Compound  Functional  Energy relative to the starting structure [eV]
Si: the Si(001) surface with 4 O added, structure 1b1fb5  r²SCAN  -2.16